Al2GaSc3N6 (space group Cm, No. 8), +1.6% strain along [001], no Poisson relaxation
functional: BLYP
calculated smallest direct gap: 2.859 eV